We ran r2SCAN on CaIrZn (C2/m) and found that its volume is 20.6 Å³ per atom. We ran r2SCAN on Yb2FeAl3 (R-3m) and found that its volume is 19.0 Å³ per atom. We ran r2SCAN+rVV10 on NaSn3SbTe5 (R3m) and found that its volume is 31.8 Å³ per atom. We ran r2SCAN+rVV10 on ordered FrBr0.8Cl0.2 (Immm) and found that its volume is 48.8 Å³ per atom.